Calculated properties

B2GP-PLYP-D3(BJ)//ωB97X-D3(BJ) predicts that the gas-phase ion-pair formation e⁻ + Al(SiH3)Cl → Al(SiH3)⁺ + Cl⁻ + e⁻ (remark: not checked against measurements) has a thermochemical threshold energy at 0 K of 7.56 eV.
transition-state theory on HSE06-D3(BJ)//r²SCAN+rVV10 gives the etch step (*Si)2(*SiH)SiF + HF(g) + H2O(g) → (*Si)2SiF2 + *SiH2 + H2O(g) (HF breaking the Si-Si dimer bond, with H2O as the proton's relay; biaxially strained by -2%) on Si(100)-(2×1), with one H on each dimer atom (1.14 nm² cell) (remark: r2SCAN+rVV10 missed its lab check on barriers) a log10 of the rate constant of crossing the barrier in s⁻¹ (from the adsorbed state, 25 °C) of -7.1, a log10 of the rate constant of crossing the barrier in s⁻¹ (from the adsorbed state, 250 °C) of 0.7 and a log10 of the rate constant of crossing the barrier in s⁻¹ (from the adsorbed state, 600 °C) of 4.7.
r²SCAN with HSE06 band edges predicts that the C interstitial in hafnium zirconium oxide HfZrO$_4$ (Cmmm) (growth conditions chosen to minimise the dopant's formation energy, C chemical potential 0 eV referenced to the element) (remark: a lower state may be missing; not checked against measurements) has a formation energy with Fermi level at valence band top (charge +4) of -6.86 eV, a formation energy with Fermi level at valence band top (charge +3) of -3.19 eV, a formation energy with Fermi level at valence band top (charge +2) of -0.60 eV, a formation energy with Fermi level at valence band top (charge +1) of 2.84 eV, a formation energy with Fermi level at valence band top (charge 0) of 5.69 eV and a formation energy with Fermi level at valence band top (charge -1) of 8.96 eV.
HSE06 on r²SCAN geometries gives a Zn atom (bonded to 4 O; 3.25 Å from the defect) at interstitial H (charge -1; as H on metal; nearest metals Zn at 1.6 Å, In at 1.9 Å, Zn at 2.9 Å, In at 3.1 Å and Ga at 3.2 Å) in a-InGaZnO$_4$ obtained at a quenching rate of 270 K ps⁻¹ (remark: such values missed their lab check; a learned potential made the glass; usually not the lowest form at this charge) a quadrupole coupling C_Q of ⁶⁷Zn of 33.0 MHz.
r²SCAN+rVV10 gives polar orthorhombic (Pca21) Hf0.5Zr0.5O2 with Al on 6.25% of the cation sites and W on 3.12% of the cation sites (stress-free, one quasi-random Zr15Hf14Al2WO64 cell) a density of 8.023 g/cm³ and an effective polar phonon frequency of 298 cm-1.
hybrid DFT (HSE06) gives interstitial H in amorphous In-Ga-Zn-O with an In:Ga:Zn atomic ratio of 1:1:2 (remark: a learned potential made the glass; not checked against measurements; in r2SCAN it would probably ionise first at some sites) a standard deviation over sites of the lowest single-hop barrier (charge -1, H moves among the metals) of 0.32 eV.
transition-state theory on rev-vdW-DF2//r²SCAN+rVV10 gives bis(acetylacetonato)dicarbonylruthenium adsorbed on β-Si3N4(0001) with 6.0 OH and 6.0 NH per nm² (1.50 nm² cell, gas at 10 Pa) (remark: not checked against measurements; the slab has a lower form) a log10 of the equilibrium fractional coverage by the intact molecule, ignoring reactions (250 °C) of -9.4.
r²SCAN ΔSCF on r²SCAN+rVV10 geometries predicts that a Cl atom (in Cl3Hf; bonded to Hf; accepting an H bond from N; one of 3 alike) of the adsorbed product of the step N-H* + HfCl4 → N-HfCl3* + HCl on TiN(111) with NH adsorbed at 100% of the lattice positions that the next N atoms would occupy (areal coverage of 1.08 per square nanometer) (remark: not checked against measurements; an idealized termination; the product may have lower forms) has a core-level Cl 2p3/2 binding-energy shift (relative to Cl bonded to Hf in gaseous HfCl4, after adding the adsorbate-free surface's work function) of -5.12 eV, an initial-state part of the Cl 2p3/2 shift (relative to Cl bonded to Hf in gaseous HfCl4, after adding the adsorbate-free surface's work function) of -3.37 eV and a final-state (screening) part of the Cl 2p3/2 shift (relative to Cl bonded to Hf in gaseous HfCl4, after adding the adsorbate-free surface's work function) of -1.75 eV.
transition-state theory on r²SCAN+rVV10 with PBEsol's prefactor gives a single Ru adatom at a B step (with a triangular microfacet), with In in every third site of its edge, of Ru(0001) (remark: this method missed its lab check on barriers; the adatom is metastable, as it's lower once it enters or rearranges the surface; functionals disagree on its spin; the slab's magnetism may be an artefact; the added element's arrangement is assumed) a rate per path of descending the step by a hop (25 °C) of 0.048 s⁻¹, a rate per path of descending the step by a hop (100 °C) of 28 s⁻¹, a rate per path of descending the step by a hop (250 °C) of 40000 s⁻¹ and a rate per path of descending the step by a hop (400 °C) of 2.3e+06 s⁻¹.
DD-RSH-CAM predicts that a Ga substitutional on Ge in tetragonal GeO$_2$ (remark: a lower state may be missing; this method missed its lab check on levels) has an emission width at 300 K (electron capture at charge 0) of 0.79 eV.
PBEsol on r²SCAN+rVV10 geometries predicts that Al in place of Hf paired with a vacancy of O at the 180° domain wall on (110) in polar orthorhombic (Pca21) HfO2 (with the tetragonal pattern reversed and the polar layers in register, charge +1, defect at (0, 0, 0) and (0.25, -0.25, 0.25) of the non-polar parent's cell, 3-fold O site, one defect per 73 Å² of wall) (remark: not checked against measurements; uncorrected for its images' field, which can attract the wall) has a binding energy to the wall (positive if they attract) of 0.736 eV and a size of its energy difference between the two domains of 0.000 eV.
HISS gives the self-trapped-hole peroxide state (q = +2) in a-In-Ga-Zn-O with In:Ga:Zn = 1:2:1 (on atoms within a few Å of an O site at the top of the valence band, originally bonded to Ga at 1.92 Å, Zn at 1.92 Å, Zn at 1.95 Å, In at 2.41 Å, Fermi level at the conduction band minimum, against the perfect film) (remark: a learned potential made the glass; not checked against measurements, and a related check on crystals missed; one site in one model) a formation energy (charge +2) of 3.65 eV.
ωB97X-D3(BJ) gives gaseous SiOFBr⁺ (doublet, cation of: bromofluorooxosilicon) a harmonic wavenumber (mode 1 of 6 in ascending order) of 176 cm-1, a harmonic wavenumber (mode 2 of 6 in ascending order) of 241 cm-1, a harmonic wavenumber (mode 3 of 6 in ascending order) of 283 cm-1, a harmonic wavenumber (mode 4 of 6 in ascending order) of 505 cm-1, a harmonic wavenumber (mode 5 of 6 in ascending order) of 963 cm-1 and a harmonic wavenumber (mode 6 of 6 in ascending order) of 1109 cm-1.
optB88-vdW//r²SCAN+rVV10 predicts that (cyclopentadienyl)trimethoxohafnium adsorbed on a full inhibitor layer of acetic acid (bound by AcOH + OH* → C2H3O2* + H2O; 3.4 per nm²) on a-SiO$_2$ (4.1 OH/nm²) (in-plane cell area 1.45 nm²) (remark: not checked against measurements; one patch of a glass that a learned potential made; the slab has a lower form) has a molecular adsorption energy (negative if bound) of -1.03 eV.
B3LYP-D4/C-PCM gives the intermediate (INT) along the aqueous-phase pathway for Ga–N bond breaking by F⁻ in the Ga(OH)$_2$(H$_2$O)-NHGa(OH)$_2$(H$_2$O) cluster model of GaN (3 further explicit waters, etchant at 1 mol/L, a path on which the metal first binds the new group; at this point: with the bond whole and a new group other than water on the metal) a Ga-N distance (bond to the leaving group) of 1.947 Å, a Ga-F distance (new bond) of 1.837 Å and an angle between the new bond and the bond to the leaving group of 108 degrees.
DFT (r2SCAN) predicts that a free-standing wire, 1.55 nm across and running along [100], of Ag (Fm$\bar{3}$m) (45 atoms/cell) has a share of the bulk's bonds lost in the ideal cut (bonds of up to 3.48 Å) of 19 % and a share of undercoordinated atoms in the ideal cut of 53 %.
r²SCAN+rVV10 predicts that a Ru atom (bonded to 4 O, and to Cu of the surface) of intact adsorbed RuO4 on clean Cu(111) (areal coverage of 1.14 per square nanometer) has a shortest bond length Ru-O of 1.66 Å, a longest bond length Ru-O of 1.91 Å, a bond length Ru-Cu (to the surface) of 2.66 Å and a height above the adsorbate-free surface's top heavy atom of 2.5 Å.
DFT-LDA predicts that lanthanum-doped wurtzite Al$_{0.67}$Sc$_{0.33}$N (8.33% of cation sites) (Al$_{28}$Sc$_{16}$La$_4$N$_{48}$ SQS (one configuration), (0001) film strained biaxially by -2%, homogeneous +P to -P or reverse switching through the layered hexagonal structure) (remark: not checked against measurements) has an energy of the reversed state relative to the start, with the dopants left in place of 13.0 meV per formula unit and a spontaneous polarization (half the charge switched along c) of 116.2 μC/cm².
DFT (r2SCAN) gives polar orthorhombic (Pca21) Hf0.5Zr0.5O2 with Y on 6.25% of the cation sites, Ga on 6.25% of the cation sites and compensating vacancies on 3.12% of the O sites (stress-free, one quasi-random Hf14Zr14Y2Ga2O62 cell) (remark: not checked against measurements) a mean optical permittivity of 4.72.
ωB97X-D3(BJ) gives the gas-phase insertion Pt(CH3)3Cp + SiH2 → Pt(SiH2CH3)(CH3)2Cp an activation entropy at 298 K and 1 bar (from separated reactants, singlet path) of -188.9 J/(mol K) and a zero-point contribution to the activation enthalpy (from separated reactants, singlet path) of 13.5 kJ/mol.
harmonic transition-state theory on RPBE//rev-vdW-DF2 gives the surface step MoCl$_5$* + Al* → MoCl$_4$* + AlCl* on the (110) face of molybdenum (remark: close to its periodic image, so may depend on the cell's size; only an estimate, as no saddle converged; further bonds break past the saddle) a log10 of the forward rate constant in s⁻¹ (200 °C, per site at unit coverages) of 7.6, a log10 of the forward rate constant in s⁻¹ (300 °C, per site at unit coverages) of 8.5, a log10 of the forward rate constant in s⁻¹ (400 °C, per site at unit coverages) of 9.1 and a log10 of the backward rate constant in s⁻¹ (300 °C, per site at unit coverages) of -4.7.
PBE0-D3(BJ)/SMD//B3LYP-D4 gives Si–Si bond cleavage in the silicon cluster model SiH(SiH$_3$)$_2$-SiH$_3$ by HF with HCl in aqueous solution (3 more waters included explicitly, 1 mol dm⁻³ etchant with its components already associated, proceeds directly with no adduct) (remark: this method missed its lab check; the change with temperature is unreliable) a log10 of the Eyring rate per bond in s⁻¹ (80 °C, 1 mol/L of preassociated etchant) of -8.2.
PBEsol + transition-state theory with r²SCAN vibrations gives the Ir vacancy in iridium silicide IrSi (Pnma) (remark: the same calculation in r2SCAN missed its lab check on diffusion in compounds; the perfect crystal would probably distort at 0 K; a lower path may exist; the crystal distorts easily, so it may depend on the cell) a log10 of the defect's own diffusion coefficient in cm²/s at 300 °C (along a) of -26.1.
binary-encounter-Bethe (BEB) theory on Hartree-Fock orbitals with an ωB97M-V threshold predicts that gaseous Ru(C4H6)(CO)3 (name: (butadiene)tricarbonylruthenium) (remark: not checked against measurements; Hartree-Fock's electronic state may differ from DFT's) has a total electron-impact ionization cross section at 10 eV of 0.309 Å², a total electron-impact ionization cross section at 12 eV of 1.08 Å², a total electron-impact ionization cross section at 15 eV of 2.72 Å², a total electron-impact ionization cross section at 20 eV of 6.32 Å², a total electron-impact ionization cross section at 30 eV of 13.1 Å² and a total electron-impact ionization cross section at 50 eV of 19.3 Å².